DFT results

monoclinic MgCl2·2H2O in C2/m, monoclinic
functional: r2SCAN+D3
formation energy from the elements: -1.50 eV per atom
experiment: formation enthalpy = -1.4737 eV/atom (298 K)

rhombohedral Li3Sc3Te2O12 in R3, rhombohedral
functional: r2SCAN+rVV10
formation energy from the elements: -2.50 eV per atom

tetragonal AgNiCoF6 in P42/m, tetragonal
functional: r2SCAN+U
formation energy from the elements: -1.97 eV per atom

orthorhombic KAlBr4 (potassium tetrabromoaluminate) in Pnna, orthorhombic
functional: r2SCAN+rVV10
formation energy from the elements: -1.57 eV per atom

rhombohedral NaAuF6 in R-3, rhombohedral
functional: HSE
formation energy from the elements: -1.47 eV per atom

monoclinic AgHgAsSe3 in Cc, monoclinic
functional: r2SCAN+rVV10
formation energy from the elements: -0.18 eV per atom

KNiPS4 in I4/mcm
functional: r²SCAN
formation energy from the elements: -0.74 eV per atom

trigonal CdScZrF9 in P3m1, trigonal
functional: r²SCAN
formation energy from the elements: -3.69 eV per atom